Task: estimate the HSE06 result for Ru on Si's site in ZrSiO4 (I41/amd) (remark: a charge may not be stable; a further charge may be stable; the carriers may be the host's own).
Answer: minimum stable charge state -4 e